Compound, Symmetry, Theory, Density [g/cm³], Average nearest-neighbor distance [Å], a-axis lattice constant [Å], b-axis lattice constant [Å], c [Å], Conventional unit cell angle β [degrees]
Cs2Y2S3O, Pm, r²SCAN, 4.284, 2.724, 6.825, 3.930, 8.359, 106.1